First-principles data

SevenNet-0 (machine-learned potential) run on NaLiBa₂H₆ [P4/mmm, tetragonal], cadmium-on-sodium substitution, 1 in every 4 substituted finished: substitutional energy = 0.37 eV
r2SCAN meta-GGA run on Cu₂CoSnSe₄ [I4̄2m, tetragonal], zinc-on-copper substitution, 1 in every 8 substituted finished: substitutional energy = -0.48 eV
r2SCAN+SOC run on La2InBi5 [Cmmm], Hg substituting for In, 1 in 4 (remark: doubtful: it includes the strain energy of another functional's geometry) finished: substitutional energy = -0.06 eV
MACE-MPA-0+D3(BJ) (machine-learned potential) run on Cd₂Hg₂ZnS₅ [F222, orthorhombic], lithium-on-mercury substitution, 1 in every 6 substituted finished: substitutional energy = -1.63 eV
PET-MAD-S 1.6 (machine-learned potential) run on MoPt₂ [Cmcm, orthorhombic], tungsten-on-molybdenum substitution, 1 in every 12 substituted finished: substitutional energy = 0.11 eV
r2SCAN+D3(BJ) run on CaTlTeI, sulfur-on-iodine substitution in a sheet, 1 in every 9 substituted finished: substitutional energy = 1.87 eV
PET-MAD-S 1.6 (machine-learned potential) run on KNa₂Cu₃P₂ [R3̄m, rhombohedral], strontium-on-sodium substitution, 1 in every 8 substituted finished: substitutional energy = -0.93 eV
HSE06 hybrid DFT run on Cd₃ZnS₃Te [R3m, rhombohedral], selenium-on-tellurium substitution, 1 in every 4 substituted (remark: doubtful: it includes the strain energy of another functional's geometry) finished: substitutional energy = -0.62 eV
PET-MAD-S 1.6 (machine-learned potential) run on InAl5P4Sb2 [P3m1], Te substituting for Sb (next to 1 Al and 3 In), 1 in 6 finished: substitutional energy = -0.37 eV
HSE06 hybrid DFT run on Zr₂TiIr₂In₃ [Amm2, orthorhombic], niobium-on-zirconium substitution, 1 in every 6 substituted finished: substitutional energy = 1.27 eV
r2SCAN+rVV10 run on Mg3Ga13 [Amm2], Zn substituting for Ga (site 3 of 7), 1 in 26 finished: substitutional energy = 0.04 eV
r2SCAN meta-GGA run on orthorhombic PtSi [Pnma, orthorhombic], palladium-on-silicon substitution, 1 in every 16 substituted finished: substitutional energy = -0.01 eV
r2SCAN+rVV10 run on Cd2Zn4S3Se3 [P3m1], Sb substituting for S (site 1 of 3), 1 in 12 finished: substitutional energy = 2.75 eV
DFT (PBEsol) run on Cd₃SSe₂ [P31m, trigonal], arsenic-on-selenium substitution (site 2 of 2), 1 in every 12 substituted finished: substitutional energy = 2.12 eV
MS-B86bl run on Ag₃In [C2/m, monoclinic], germanium-on-indium substitution, 1 in every 8 substituted (remark: doubtful: it includes the strain energy of another functional's geometry) finished: substitutional energy = 0.65 eV
MACE-MPA-0 (machine-learned potential) run on Ti₃Cu₃O [Fd3̄m, cubic], chlorine-on-oxygen substitution, 1 in every 4 substituted finished: substitutional energy = 4.78 eV
r2SCAN meta-GGA run on CsMgTlCl₆ [P312, trigonal], selenium-on-chlorine substitution, 1 in every 18 substituted finished: substitutional energy = 2.47 eV
DFT (PBEsol) run on Ti3C2Si [P63/mmc], S substituting for C, 1 in 16 finished: substitutional energy = 0.13 eV
HSE06 hybrid DFT run on Rb₃RhH₆ [Fm3̄m, cubic], strontium-on-rubidium substitution (6-fold site), 1 in every 12 substituted (remark: doubtful: it includes the strain energy of another functional's geometry) finished: substitutional energy = 1.08 eV
PET-OMat-S (machine-learned potential) run on cinnabar-type HgSe, tin-on-mercury substitution, 1 in every 12 substituted (remark: doubtful: it includes the strain energy of another functional's geometry) finished: substitutional energy = -0.11 eV
AM05 run on MgO2 [Pa-3], Al substituting for Mg, 1 in 16 (remark: doubtful: it includes the strain energy of another functional's geometry) finished: substitutional energy = 1.15 eV
SevenNet-l3i5+D3(BJ) (machine-learned potential) run on orthorhombic SiSe₂ [Ibam, orthorhombic], lithium-on-silicon substitution, 1 in every 12 substituted (remark: doubtful: it relaxed to a cell whose proportions differ from the given one's by over 8%) finished: substitutional energy = 1.08 eV
PET-OMat-S (machine-learned potential) run on MgPt₃O₆ [Cmmm, orthorhombic], beryllium-on-magnesium substitution, 1 in every 4 substituted finished: substitutional energy = 2.07 eV
vdW-DF2 run on TiRuIrSn [I4̄m2, tetragonal], bismuth-on-tin substitution, 1 in every 8 substituted (remark: doubtful: it includes the strain energy of another functional's geometry) finished: substitutional energy = 1.61 eV